Calculated properties

Q: What does r²SCAN+rVV10 give for CoSn3Ge8Te12 (space group P1)?
A: The largest local moment is 1.99 μ_B, the magnetization is 0.00 T, the spin polarization ratio at the Fermi energy (absolute value) is 0.00 % and the energy of the lowest non-ferromagnetic order relative to the ferromagnetic state is -9 meV per magnetic atom.

Q: What does r²SCAN give for tetragonal ZrFe5Si3 (space group P4/mmm)?
A: The largest local moment is 2.57 μ_B, the magnetization is 0.00 T, the spin polarization ratio at the Fermi energy (absolute value) is 0.00 % and the energy of the lowest non-ferromagnetic order relative to the ferromagnetic state is -6 meV per magnetic atom.

Task: estimate the r²SCAN result for B2 FeRh.
Answer: largest local moment 3.43 μ_B, magnetization 1.91 T, spin polarization ratio at the Fermi energy (absolute value) 83 % and energy of the lowest non-ferromagnetic order relative to the ferromagnetic state 56 meV per magnetic atom
In experiments on FeRh (Pm-3m), the ordered moment is 3.1 μB (ordered, for Fe, ferromagnetic phase, approximate) and the saturation moment per atom is 1.85 μB (CsCl-type, polycrystal, 52.0 at.% Rh; high-temperature ferromagnetic phase, extrapolated to 0 K, magnetization).

Q: What does r²SCAN give for monoclinic Nd3CuGe3 (space group C2/m) (remark: 4f moments left out)?
A: The largest local moment is 0.13 μ_B, the magnetization is 0.00 T, the spin polarization ratio at the Fermi energy (absolute value) is 0.00 % and the energy of the lowest non-ferromagnetic order relative to the ferromagnetic state is -11 meV per magnetic atom.